Relaxed structures from a DFT study of NO adsorbed on Mo(110) precovered with 2.7 CH2CHCH2 per nm²

They can include metastable forms and reference structures, such as a clean host or a free molecule. Learned potentials proposed many of the starting structures, and made any amorphous part.

A slab (C9H15Mo64NO), relaxed in rev-vdW-DF2 with the first 32 atoms held:
90
Lattice="10.9074 0 0 -3.6358 10.2836 0 0 0 22.5" pbc="T T F"
Mo 0 0 6
Mo 2.727 0 6
Mo 5.454 0 6
Mo 8.181 0 6
Mo -0.909 2.571 6
Mo 1.818 2.571 6
Mo 4.545 2.571 6
Mo 7.272 2.571 6
Mo -1.818 5.142 6
Mo 0.909 5.142 6
Mo 3.636 5.142 6
Mo 6.363 5.142 6
Mo -2.727 7.713 6
Mo 0 7.713 6
Mo 2.727 7.713 6
Mo 5.454 7.713 6
Mo 0.909 1.285 8.226
Mo 3.636 1.285 8.226
Mo 6.363 1.285 8.226
Mo 9.089 1.285 8.226
Mo 0 3.856 8.226
Mo 2.727 3.856 8.226
Mo 5.454 3.856 8.226
Mo 8.181 3.856 8.226
Mo -0.909 6.427 8.226
Mo 1.818 6.427 8.226
Mo 4.545 6.427 8.226
Mo 7.272 6.427 8.226
Mo -1.818 8.998 8.226
Mo 0.909 8.998 8.226
Mo 3.636 8.998 8.226
Mo 6.363 8.998 8.226
Mo 7.243 2.531 10.422
Mo 4.545 2.569 10.44
Mo -0.002 7.749 10.445
Mo 2.731 0.011 10.473
Mo 1.813 2.557 10.452
Mo 9.978 2.59 10.468
Mo 0.906 5.136 10.467
Mo 3.639 5.125 10.454
Mo -1.817 5.157 10.471
Mo 6.367 5.15 10.482
Mo -2.702 7.699 10.483
Mo 2.731 7.699 10.451
Mo 5.476 7.709 10.469
Mo -3.632 10.281 10.491
Mo 1.815 10.279 10.482
Mo 4.537 10.269 10.47
Mo 3.636 1.321 12.634
Mo 0.86 1.371 12.603
Mo 6.316 1.369 12.64
Mo 8.178 3.812 12.592
Mo 2.73 3.905 12.63
Mo 5.523 3.855 12.625
Mo -0.895 6.404 12.637
Mo 1.775 6.46 12.579
Mo 0.967 8.944 12.648
Mo 6.421 8.917 12.615
Mo 3.642 9.006 12.637
Mo 9.059 1.218 12.729
Mo 0.057 3.837 12.675
Mo 4.551 6.403 12.707
Mo 7.271 6.472 12.745
Mo -1.746 9.097 12.748
N -1.514 4.702 13.899
O -2.04 6.02 14.312
C 2.15 0.571 14.374
C 3.055 5.559 14.353
C 5.116 9.772 14.371
C 5.532 5.381 14.531
H 3.148 1.108 14.62
C 7.739 1.73 14.592
H 2.919 4.447 14.632
C -0.382 8.672 14.636
H 4.098 9.283 14.624
H 6.719 1.255 14.746
H 5.439 4.256 14.704
H 1.332 1.224 14.781
H 2.168 6.11 14.767
C 4.316 6.125 14.843
H 5.917 9.099 14.784
H 0.611 9.208 14.754
C 8.848 0.853 14.886
C -1.526 9.498 14.91
H 6.444 5.738 15.039
H 7.768 2.719 15.066
H -0.363 7.691 15.118
H 9.637 1.138 15.586
H 4.318 6.941 15.57
H -2.306 9.188 15.609

A slab (C9H15Mo64NO), relaxed in rev-vdW-DF2 with the first 32 atoms held:
90
Lattice="10.9074 0 0 -3.6358 10.2836 0 0 0 22.5" pbc="T T F"
Mo 0 0 6
Mo 2.727 0 6
Mo 5.454 0 6
Mo 8.181 0 6
Mo -0.909 2.571 6
Mo 1.818 2.571 6
Mo 4.545 2.571 6
Mo 7.272 2.571 6
Mo -1.818 5.142 6
Mo 0.909 5.142 6
Mo 3.636 5.142 6
Mo 6.363 5.142 6
Mo -2.727 7.713 6
Mo 0 7.713 6
Mo 2.727 7.713 6
Mo 5.454 7.713 6
Mo 0.909 1.285 8.226
Mo 3.636 1.285 8.226
Mo 6.363 1.285 8.226
Mo 9.089 1.285 8.226
Mo 0 3.856 8.226
Mo 2.727 3.856 8.226
Mo 5.454 3.856 8.226
Mo 8.181 3.856 8.226
Mo -0.909 6.427 8.226
Mo 1.818 6.427 8.226
Mo 4.545 6.427 8.226
Mo 7.272 6.427 8.226
Mo -1.818 8.998 8.226
Mo 0.909 8.998 8.226
Mo 3.636 8.998 8.226
Mo 6.363 8.998 8.226
Mo 5.46 0.002 10.431
Mo -1.806 5.131 10.417
Mo 3.629 5.132 10.411
Mo 0.003 7.73 10.448
Mo -3.627 10.279 10.444
Mo 2.735 0.011 10.459
Mo 8.183 0.012 10.49
Mo -0.904 2.571 10.479
Mo 1.804 2.56 10.471
Mo 4.546 2.568 10.483
Mo 7.284 2.572 10.467
Mo 0.92 5.13 10.461
Mo 6.35 5.142 10.473
Mo 2.75 7.706 10.483
Mo 5.464 7.715 10.485
Mo 8.175 7.713 10.468
Mo 3.665 1.227 12.604
Mo 9.147 1.235 12.645
Mo -0.036 3.948 12.638
Mo 5.442 3.899 12.59
Mo 8.185 3.877 12.646
Mo -0.846 6.434 12.585
Mo 1.879 6.37 12.577
Mo 7.378 6.411 12.617
Mo 0.887 8.978 12.631
Mo 3.502 9.037 12.63
Mo 0.908 1.296 12.652
Mo 2.75 3.803 12.719
Mo 4.578 6.409 12.74
Mo -1.86 8.999 12.714
Mo 6.331 8.962 12.721
Mo 6.373 1.339 12.755
N 4.846 8.193 13.894
C 2.38 2.134 14.386
C 6.718 3.143 14.398
C -0.687 7.988 14.422
C 1.475 4.448 14.52
C 7.729 8.063 14.472
C 7.731 0.892 14.609
H 7.732 3.641 14.646
H -0.719 6.861 14.628
H 8.76 1.375 14.713
H 1.356 1.674 14.65
H 0.424 4.052 14.716
H 7.683 6.934 14.658
O 4.738 7.034 14.666
H 3.167 1.453 14.807
H 5.925 3.808 14.825
C 6.635 1.775 14.907
C 2.536 3.512 14.863
H 0.254 8.39 14.863
C -1.904 8.673 14.852
H 1.564 5.451 14.979
H 6.882 8.521 15.015
H 4.09 10.201 15.107
H 5.854 1.493 15.617
H 3.322 3.775 15.575
H -1.874 9.487 15.581

A slab (C9H15Mo64NO), relaxed in rev-vdW-DF2 with the first 32 atoms held:
90
Lattice="10.9074 0 0 -3.6358 10.2836 0 0 0 22.5" pbc="T T F"
Mo 0 0 6
Mo 2.727 0 6
Mo 5.454 0 6
Mo 8.181 0 6
Mo -0.909 2.571 6
Mo 1.818 2.571 6
Mo 4.545 2.571 6
Mo 7.272 2.571 6
Mo -1.818 5.142 6
Mo 0.909 5.142 6
Mo 3.636 5.142 6
Mo 6.363 5.142 6
Mo -2.727 7.713 6
Mo 0 7.713 6
Mo 2.727 7.713 6
Mo 5.454 7.713 6
Mo 0.909 1.285 8.226
Mo 3.636 1.285 8.226
Mo 6.363 1.285 8.226
Mo 9.089 1.285 8.226
Mo 0 3.856 8.226
Mo 2.727 3.856 8.226
Mo 5.454 3.856 8.226
Mo 8.181 3.856 8.226
Mo -0.909 6.427 8.226
Mo 1.818 6.427 8.226
Mo 4.545 6.427 8.226
Mo 7.272 6.427 8.226
Mo -1.818 8.998 8.226
Mo 0.909 8.998 8.226
Mo 3.636 8.998 8.226
Mo 6.363 8.998 8.226
Mo 7.252 2.545 10.394
Mo 0.004 7.709 10.396
Mo 2.705 0 10.468
Mo 10.888 -0.001 10.462
Mo -0.893 2.571 10.497
Mo 1.825 2.556 10.471
Mo 4.528 2.567 10.466
Mo 0.909 5.135 10.48
Mo 3.637 5.133 10.453
Mo -1.814 5.154 10.454
Mo 6.361 5.156 10.49
Mo 2.736 7.713 10.475
Mo 5.449 7.714 10.457
Mo 8.179 7.714 10.487
Mo 1.803 10.28 10.478
Mo 4.544 10.279 10.478
Mo -1.789 9.001 12.546
Mo 6.392 1.357 12.606
Mo 9.064 1.36 12.634
Mo 8.166 3.835 12.61
Mo 2.75 3.876 12.64
Mo 5.535 3.91 12.602
Mo -0.892 6.42 12.645
Mo 1.753 6.424 12.562
Mo 0.937 9.028 12.623
Mo 0.935 1.284 12.734
Mo 3.73 1.31 12.747
Mo 0.033 3.868 12.706
Mo 4.528 6.449 12.737
Mo 7.262 6.474 12.713
Mo 3.634 9.003 12.683
Mo 6.373 9.014 12.657
N -1.59 4.764 13.912
O -2.054 6.104 14.321
C 3.044 5.537 14.37
C -3.044 9.851 14.381
C -0.371 1.852 14.54
C 5.525 5.445 14.543
C 5.037 1.264 14.593
H 2.954 4.412 14.628
C 2.005 9.091 14.594
H 6.843 9.378 14.646
H 6.156 1.428 14.717
H 9.492 1.41 14.695
H 5.487 4.32 14.702
H 2.132 6.026 14.793
H -2.257 9.181 14.806
H 3.065 9.441 14.78
C 1.009 10.154 14.774
C 0.715 0.945 14.873
C 4.284 6.14 14.869
H -0.345 2.834 15.039
H 6.428 5.826 15.047
H 4.537 2.014 15.222
H 1.811 8.186 15.181
H 0.154 9.934 15.419
H 1.473 1.209 15.614
H 4.259 6.947 15.605

A slab (C9H15Mo64NO), relaxed in rev-vdW-DF2 with the first 32 atoms held:
90
Lattice="10.9074 0 0 -3.6358 10.2836 0 0 0 22.5" pbc="T T F"
Mo 0 0 6
Mo 2.727 0 6
Mo 5.454 0 6
Mo 8.181 0 6
Mo -0.909 2.571 6
Mo 1.818 2.571 6
Mo 4.545 2.571 6
Mo 7.272 2.571 6
Mo -1.818 5.142 6
Mo 0.909 5.142 6
Mo 3.636 5.142 6
Mo 6.363 5.142 6
Mo -2.727 7.713 6
Mo 0 7.713 6
Mo 2.727 7.713 6
Mo 5.454 7.713 6
Mo 0.909 1.285 8.226
Mo 3.636 1.285 8.226
Mo 6.363 1.285 8.226
Mo 9.089 1.285 8.226
Mo 0 3.856 8.226
Mo 2.727 3.856 8.226
Mo 5.454 3.856 8.226
Mo 8.181 3.856 8.226
Mo -0.909 6.427 8.226
Mo 1.818 6.427 8.226
Mo 4.545 6.427 8.226
Mo 7.272 6.427 8.226
Mo -1.818 8.998 8.226
Mo 0.909 8.998 8.226
Mo 3.636 8.998 8.226
Mo 6.363 8.998 8.226
Mo 0.014 0.026 10.39
Mo 3.609 5.141 10.408
Mo 9.075 5.144 10.434
Mo 1.852 10.265 10.447
Mo 2.74 0 10.47
Mo 8.187 0.001 10.494
Mo -0.906 2.576 10.469
Mo 1.806 2.571 10.455
Mo 4.552 2.556 10.481
Mo 7.291 2.564 10.464
Mo 0.893 5.148 10.494
Mo 6.349 5.147 10.479
Mo 0.018 7.723 10.463
Mo 2.738 7.715 10.484
Mo 5.447 7.699 10.464
Mo 8.18 7.71 10.51
Mo 3.679 1.234 12.584
Mo 9.154 1.226 12.634
Mo 0.932 1.314 12.64
Mo 8.174 3.84 12.62
Mo -0.049 3.941 12.64
Mo 5.433 3.86 12.561
Mo 1.866 6.356 12.615
Mo 4.529 6.41 12.646
Mo 0.93 8.939 12.646
Mo 6.426 9.046 12.624
Mo -1.84 9.062 12.596
Mo 6.376 1.279 12.738
Mo 2.757 3.808 12.707
Mo 3.587 8.964 12.716
Mo -0.994 6.432 12.798
Mo 7.298 6.426 12.757
N 5.206 8.111 13.883
O 5.649 6.781 14.326
C 2.393 2.149 14.37
C 6.703 3.026 14.378
C -0.619 8.2 14.371
C 1.505 4.471 14.489
C 7.695 0.76 14.565
H 1.372 1.69 14.648
H 7.725 3.483 14.628
H 8.73 1.221 14.709
H 0.447 4.097 14.695
H -1.474 8.909 14.667
H 3.183 1.47 14.785
C 2.562 3.529 14.843
H 5.917 3.694 14.81
C -2.236 6.371 14.792
H 0.34 8.647 14.76
C 6.597 1.651 14.878
H 1.614 5.475 14.944
C -0.855 6.84 14.9
H 7.921 7.153 15.021
H 4.047 10.064 15.063
H 8.475 5.438 15.327
H 5.83 1.38 15.608
H 3.337 3.783 15.571
H -0.158 6.396 15.613

A slab (C9H15Mo64NO), relaxed in rev-vdW-DF2 with the first 32 atoms held:
90
Lattice="10.9074 0 0 -3.6358 10.2836 0 0 0 22.5" pbc="T T F"
Mo 0 0 6
Mo 2.727 0 6
Mo 5.454 0 6
Mo 8.181 0 6
Mo -0.909 2.571 6
Mo 1.818 2.571 6
Mo 4.545 2.571 6
Mo 7.272 2.571 6
Mo -1.818 5.142 6
Mo 0.909 5.142 6
Mo 3.636 5.142 6
Mo 6.363 5.142 6
Mo -2.727 7.713 6
Mo 0 7.713 6
Mo 2.727 7.713 6
Mo 5.454 7.713 6
Mo 0.909 1.285 8.226
Mo 3.636 1.285 8.226
Mo 6.363 1.285 8.226
Mo 9.089 1.285 8.226
Mo 0 3.856 8.226
Mo 2.727 3.856 8.226
Mo 5.454 3.856 8.226
Mo 8.181 3.856 8.226
Mo -0.909 6.427 8.226
Mo 1.818 6.427 8.226
Mo 4.545 6.427 8.226
Mo 7.272 6.427 8.226
Mo -1.818 8.998 8.226
Mo 0.909 8.998 8.226
Mo 3.636 8.998 8.226
Mo 6.363 8.998 8.226
Mo 2.708 0.005 10.441
Mo 0.925 5.141 10.411
Mo 6.365 5.161 10.432
Mo 4.57 10.251 10.442
Mo 5.44 0.009 10.474
Mo 10.891 0.022 10.475
Mo 1.826 2.576 10.47
Mo 4.546 2.582 10.455
Mo 7.288 2.562 10.486
Mo 9.998 2.566 10.479
Mo -1.811 5.138 10.481
Mo 3.622 5.163 10.498
Mo 0.015 7.695 10.483
Mo 2.732 7.724 10.466
Mo 5.439 7.691 10.453
Mo 8.162 7.718 10.479
Mo 0.949 1.235 12.6
Mo 6.43 1.25 12.57
Mo -0.013 3.803 12.648
Mo 2.642 3.845 12.64
Mo 5.46 3.843 12.634
Mo 4.587 6.39 12.607
Mo 7.327 6.421 12.637
Mo -0.903 6.483 12.647
Mo -1.778 8.969 12.617
Mo 0.872 9.045 12.592
Mo 3.584 8.958 12.628
Mo 8.096 3.931 12.65
Mo 6.292 8.998 12.704
Mo 3.669 1.32 12.755
Mo 9.04 1.3 12.772
Mo 1.798 6.359 12.761
N 9.49 3.083 13.915
C 5.199 2.183 14.367
C 1.989 8.134 14.389
C 6.382 7.481 14.499
C -3.11 9.569 14.452
C 2.749 2.424 14.601
H 5.347 3.305 14.618
C 0.414 6.195 14.63
H 1.114 8.847 14.634
O 9.353 1.885 14.664
H 2.882 3.545 14.742
H 7.314 6.837 14.688
H -2.164 8.958 14.672
H 6.091 1.647 14.783
H -0.453 6.914 14.76
H 2.918 8.58 14.826
H 0.612 0.278 14.929
C 3.941 1.656 14.899
C 1.723 6.777 14.898
C 6.569 8.883 14.865
H 5.51 7.008 14.989
H 1.826 2.11 15.107
H 0.225 5.244 15.141
H 3.937 0.843 15.628
H 2.4 6.321 15.623
H 5.889 9.374 15.564
